PBE+D3 gives a sheet of InGaS2 (P-3m1) (3 layers) (remark: doubtful) an E_vac − E_CBM of 4.8 eV.
r2SCAN gives In substituting for Ge in NaLiGeTeO6 (R3) (1 in 4) a substitution energy E_sub of 2.8 eV.
PBEsol predicts that the (110) surface plane of NbTaP2 (Pmm2, #25) (10.5 Å film) has an E_vac − EF of 4.0 eV.
PBE gives the (010) surface plane of CdSbS2Br (C2/m, #12) (7.8 Å film) a theoretical E_gap of 1.9 eV.
HSE06@PBE gives the (10-10) surface of wurtzite AlP (P63mc) (6.7 Å film) a theoretical E_gap of 2.6 eV. Experimentally, bulk AlP (zincblende, F-43m) has a band gap of 2.45 eV (298 K, indirect).
SCAN gives PbCdRh2Ge2 (Cm, #8) (remark: doubtful: it includes the strain energy of another functional's geometry) a formation energy referenced to the Fmm2 phases of Rh2CdPb3 and Rh2CdGe3 of 50.19 meV/atom.
r2SCAN predicts that a neutral Ba vacancy in Ba3N (P-31m) (24-atom cell) has an average outward displacement of the defect's nearest neighbors of 0.357 Å and a maximum change in position of a host atom of 0.365 Å.
PBEsol predicts that the (110) surface of FeNiB (Fmmm) (5.3 Å film) has a net magnetization of 0.8 μ_B/atom.